{"compound": "C atom adsorbed on Mo(110) at a CO precoverage of 12.5 nm⁻²", "system": "cell cross-section 1.12 nm^2", "method": "RPBE//rev-vdW-DF2", "remark": "the same calculation in rev-vdW-DF2 missed its lab check on clean surfaces", "formation energy (against CH4(g) and H2(g)) [eV]": 2.56, "change in adsorption energy from the clean surface (positive if weaker) [eV]": 1.28}
{"compound": "aqueous oxidation of the Si-H bond of Si(SiH3)(PH2)(OH)-H (a cluster model of silicon with phosphorus) by peracetic acid", "system": "3 extra explicit H2O, [etchant] = 1 M, multistep oxidation pathway", "method": "LC-ωPBE-D3(BJ)/SMD//B3LYP-D4", "remark": "this method missed its lab check; the change with temperature is unreliable", "log10 of the Eyring rate per bond in s⁻¹ (80 °C, 1 mol/L of etchant)": -8.7}
{"compound": "amorphous InGaZnO4 (cooled at 3 K/ps)", "system": "Ga atom (bonded to 4 O at 1.83 to 1.98 Å), defect-free, quenched sample 3", "method": "HSE06 on r²SCAN geometries", "remark": "such values missed their lab check; a learned potential made the glass", "quadrupole coupling C_Q of ⁷¹Ga [MHz]": 22.8}
{"compound": "bond-switching model of amorphous SiO2 at normal density", "system": "one H2 molecule, lowest-energy interstitial site of one cell, centre 2.81 Å from the nearest pristine host atom, shortest contact with the host H···O 2.57 Å", "method": "r²SCAN+rVV10", "remark": "not checked against measurements; the glass is a bond-switching model", "solution energy (from the free gas, negative if bound) [eV]": -0.12, "zero-point correction to the solution energy [eV]": 0.08}